non-crystalline SiO$_2$ with 4.1 surface OH groups per square nanometer, H2 adsorbed on a full inhibitor layer of pivalic acid (bound by tBuCOOH + OH* → C5H9O2* + H2O; 2.8 per nm²), slab cell with a surface area of 1.45 nm² by transition-state theory on ωB97M-V//r2SCAN+rVV10 (remark: r2SCAN+rVV10 missed its lab check on layers' densities and losses; one patch of a glass that a learned potential made; the slab has a lower form) -> Arrhenius activation energy of molecular desorption (250 °C) 0.04 eV, log10 of the rate constant of molecular desorption in s⁻¹ (150 °C) 12.2, log10 of the rate constant of molecular desorption in s⁻¹ (250 °C) 12.3, log10 of the rate constant of molecular desorption in s⁻¹ (350 °C) 12.4, log10 of the rate constant of molecular desorption in s⁻¹ (450 °C) 12.4